Within r2SCAN+rVV10 with independent particles and r2SCAN+rVV10's gap, RbZn4As3 (P4/mmm) is found to have an electronic permittivity by independent particles of 11.30 and a spread of the onset of absorption between polarisations of 0.12 eV.
Within Boltzmann equation in PET-MAD, on a structure that the potential relaxed and DFT didn't, CsSc₂In₃Te₈ (C2/m, monoclinic) (temperature: 300) is found to have a share of the lattice thermal conductivity that is tunnelling between modes at 300 K by the Boltzmann equation in a learned potential of 29 %, a share of the heat-carrying phonons' scattering that is by four-phonon collisions at 300 K by the Boltzmann equation in a learned potential of 14 % and a free path beyond which half of the heat is carried at 300 K by the Boltzmann equation in a learned potential of 3.2 nm.
GaAl3 (Pm-3m) was studied in PBEsol, Reuss's bound at 300 K, where its Reuss bulk modulus at 300 K by PBEsol equals 66 GPa.
Within r2SCAN+rVV10, for the best-conducting or the mean polarisation, Cs₂Ag₃BH₄ (P3, trigonal) is found to have a photon energy at which transitions between bands give an ε2 of 1 for the best-conducting or the mean polarisation of 0.45 eV and an energy of the lowest plasmon for the best-conducting or the mean polarisation of 2.84 eV.
Within derived from harmonic phonons (r2SCAN+U, with PBEsol+U's Born charges), ilmenite-type NiMnO3 (R-3) is found to have a harmonic heat capacity per volume at 298 K by r2SCAN+U of 3.13 MJ/(m³·K).
Within r²SCAN, K₂ZrO₃ (C2/m, monoclinic) is found to have a formation energy of -2.69 eV/atom.
K₂Au₅P₂ (R3̄m, rhombohedral) was studied in r²SCAN, where its volume equals 26.4 Å³/atom.
Within r²SCAN, CsNb₃S₆ (P3̄1m, trigonal) is found to have a theoretical band gap of 0.00 eV.